We ran ωB97X-D3(BJ) on gaseous BF2(NH2) (name: aminodifluoroborane) and found that its Hirshfeld charge on the B atom is 0.33 e, its Hirshfeld charge on each F atom is -0.17 e and its Hirshfeld charge on the amido ligand is 0.00 e. We ran ωB97X-D3(BJ) on gaseous BHCl⁻ (singlet, anion of: chlorohydridoboron) and found that its Hirshfeld charge on the B atom is -0.49 e, its Hirshfeld charge on the H atom is -0.16 e and its Hirshfeld charge on the Cl atom is -0.36 e. We ran ωB97X-D3(BJ) on gaseous BO⁺ (singlet, cation of: boron monoxide) and found that its Hirshfeld charge on the B atom is 1.08 e and its Hirshfeld charge on the O atom is -0.09 e. We ran ωB97X-D3(BJ) on gaseous BMe2(OAc)⁺ (doublet, cation of: (acetato)dimethylborane) and found that its Hirshfeld charge on the B atom is 0.25 e, its least positive Hirshfeld charge on one methyl ligand is 0.22 e, its most positive Hirshfeld charge on one methyl ligand is 0.23 e, its Hirshfeld charge on the acetato ligand is 0.29 e, its Hirshfeld spin population on the B atom is 0.20 and its lowest Hirshfeld spin population on one methyl ligand is 0.37. When gaseous BMe2(O2CH) (name: (formato)dimethylborane) is calculated with ωB97X-D3(BJ), the Hirshfeld charge on the B atom is 0.18 e, the Hirshfeld charge on each methyl ligand is -0.08 e and the Hirshfeld charge on the formato ligand is -0.01 e. When gaseous BCl2(OSiH3) (name: dichloro(siloxy)borane) is calculated with ωB97X-D3(BJ), the Hirshfeld charge on the B atom is 0.23 e, the least positive Hirshfeld charge on one Cl atom is -0.08 e, the most positive Hirshfeld charge on one Cl atom is -0.07 e and the Hirshfeld charge on the siloxo ligand is -0.09 e. When gaseous B(O)Me (name: methyloxoboron) is calculated with ωB97X-D3(BJ), the Hirshfeld charge on the B atom is 0.32 e, the Hirshfeld charge on the O atom is -0.37 e and the Hirshfeld charge on the methyl ligand is 0.06 e. When gaseous BH3(OH2) (name: aquatrihydridoboron) is calculated with ωB97X-D3(BJ), the Hirshfeld charge on the B atom is -0.04 e, the Hirshfeld charge on each lone H on the central B is -0.11 e and the Hirshfeld charge on the aqua ligand is 0.34 e. We ran ωB97X-D3(BJ) on gaseous BCl2(NHMe)⁺ (doublet, cation of: dichloro(methylamino)borane) and found that its Hirshfeld charge on the B atom is 0.25 e, its Hirshfeld charge on each Cl atom is 0.08 e, its Hirshfeld charge on the methylamido ligand is 0.60 e, its Hirshfeld spin population on the B atom is 0.03, its Hirshfeld spin population on each Cl atom is 0.04 and its Hirshfeld spin population on the methylamido ligand is 0.88. When gaseous BH(NMe2)2 (name: bis(dimethylamino)borane) is calculated with ωB97X-D3(BJ), the Hirshfeld charge on the B atom is 0.14 e, the Hirshfeld charge on the lone H on the central B is -0.07 e and the Hirshfeld charge on each dimethylamido ligand is -0.03 e. We ran ωB97X-D3(BJ) on gaseous BBr2I⁻ (doublet, anion of: dibromoiodoborane) and found that its Hirshfeld charge on the B atom is -0.17 e, its Hirshfeld charge on each Br atom is -0.27 e, its Hirshfeld charge on the I atom is -0.29 e, its Hirshfeld spin population on the B atom is 0.65, its Hirshfeld spin population on each Br atom is 0.11 and its Hirshfeld spin population on the I atom is 0.13. When gaseous BF3(OMe2)⁺ (doublet, in loosely held pieces, cation of: (dimethyl ether)trifluoroboron) is calculated with ωB97X-D3(BJ), the Hirshfeld charge on the B atom is 0.45 e, the least positive Hirshfeld charge on one F atom is -0.16 e, the most positive Hirshfeld charge on one F atom is -0.12 e, the Hirshfeld spin population on the B atom is 0.00 and the Hirshfeld spin population on each F atom is 0.00. We ran ωB97X-D3(BJ) on gaseous B(CH2tBu)Cl2⁺ (doublet, cation of: dichloro(neopentyl)borane) and found that its Hirshfeld charge on the B atom is 0.22 e, its Hirshfeld charge on the neopentyl ligand is 0.62 e, its Hirshfeld charge on each Cl atom is 0.08 e, its Hirshfeld spin population on the B atom is 0.13, its Hirshfeld spin population on the neopentyl ligand is 0.73 and its Hirshfeld spin population on each Cl atom is 0.07. When gaseous BBr3(PMe3) (name: tribromo(trimethylphosphine)boron) is calculated with ωB97X-D3(BJ), the Hirshfeld charge on the B atom is -0.04 e, the Hirshfeld charge on each Br atom is -0.14 e and the Hirshfeld charge on the trimethylphosphine ligand is 0.47 e. We ran ωB97X-D3(BJ) on gaseous BH2I (name: iodoborane) and found that its Hirshfeld charge on the B atom is 0.12 e, its Hirshfeld charge on each H atom is -0.05 e and its Hirshfeld charge on the I atom is -0.02 e. When gaseous BF(NH2) (name: amidofluoroboron) is calculated with ωB97X-D3(BJ), the Hirshfeld charge on the B atom is 0.16 e, the Hirshfeld charge on the F atom is -0.16 e, the Hirshfeld charge on the amido ligand is 0.00 e, the Hirshfeld spin population on the B atom is 0.81, the Hirshfeld spin population on the F atom is 0.09 and the Hirshfeld spin population on the amido ligand is 0.10.